DFT results

With r²SCAN, we obtain for interstitial Ag in alpha-quartz SiO2 (P3221) (net spin 1 μB at charge 0 and 0 μB at charge -1, in a metastable form at charge 0) (remark: one charge is never the lowest (negative U); from an extrapolated curve; such barriers missed their lab check, and real ones can be far lower) a classical hole trapping barrier from configuration-coordinate potential energy curves, defect charge -1 before capture of 1.45 eV.
With r²SCAN, we obtain for V_Ga in beta-Ga2O3 (C2/m) (at the Ga site with 4 O neighbors (average distance 1.84 Å), spin moment 1 μB in the 0 charge state and 2 μB in the -1 charge state, with the 0 charge state in a metastable structure) (remark: one charge is never the lowest (negative U); may be a broken-symmetry spin state; the host also self-traps holes; from an extrapolated curve; such barriers missed their lab check, and real ones can be far lower) a classical hole trapping barrier from configuration-coordinate potential energy curves, defect charge -1 before capture of 0.03 eV and a nonradiative hole capture barrier in the Marcus approximation, charge state -1 before capture of 0.05 eV.
Calculations on Nb_Hf-V_O in monoclinic HfO2 (3-coordinate O site, mean O–Hf bond length 2.08 Å, spin-only moments 0 μB (charge +3) and 1 μB (charge +2)) with HISS (remark: the pair isn't bound at some charges; from an extrapolated curve; such barriers missed their lab check, and real ones can be far lower) yield a classical electron capture barrier at charge +3 from the configuration coordinate diagram of 0.82 eV.
With HISS, we obtain for Cr_Si in 4H-SiC (P63mc) (at the k site of Si, total magnetic moment 2 μ_B for q = 0 and 3 μ_B for q = -1) (remark: from an extrapolated curve; such barriers missed their lab check, and real ones can be far lower) a classical electron capture barrier at charge 0 from the configuration coordinate diagram of 0.34 eV.
With DD-r²SCAN, we obtain for Al_Ga-V_O in InGaZnO4 (P2/m) (cation-ordered structure, O site coordinated by 2 Ga + 2 Zn, average distance 1.99 Å, total magnetic moment 1 μB for q = +1 and 0 μB for q = 0, metastable configuration for q = +1) (remark: one charge is never the lowest (negative U); the pair isn't bound at some charges; from an extrapolated curve; such barriers missed their lab check, and real ones can be far lower) a classical electron capture barrier at charge +1 from the configuration coordinate diagram of 0.00 eV.
Calculations on Mg on Hf's site in HfZrO4 (Pc) (net spin 0 μB at charge 0 and 1 μB at charge -1) with HISS (remark: the same atoms are lower as another defect; one charge is never the lowest (negative U); one vibration describes it poorly; the host also self-traps holes; such barriers missed their lab check, and real ones can be far lower) yield a classical hole trapping barrier from configuration-coordinate potential energy curves, defect charge -1 before capture of 0.55 eV.
Calculations on B_Ga-V_Ga in alpha-GaN (net spin moment: 1 μB for charge +2, 0 μB for charge +1, metastable defect configuration for charge +1) with r²SCAN (remark: the same atoms are lower as another defect; the spin is unsure; may be a broken-symmetry spin state; one charge would lose its carrier to a band; such barriers missed their lab check, and real ones can be far lower) yield a classical hole trapping barrier from configuration-coordinate potential energy curves, defect charge +1 before capture of 0.12 eV.
Calculations on H_i in sinoite (Si2N2O) (overall spin moment 0 μB when the defect charge is +1, 1 μB when it is 0) with DD-r²SCAN (remark: a lower electronic state was found; one charge is never the lowest (negative U); the carrier changes its orbital on the way; one vibration describes it poorly; such barriers missed their lab check, and real ones can be far lower) yield a classical hole trapping barrier from configuration-coordinate potential energy curves, defect charge 0 before capture of 0.01 eV.